Computed values

- La3Ni3Bi [Cmcm]: r2SCAN+rVV10 ΔH$_{f}$ -0.45 eV atom⁻¹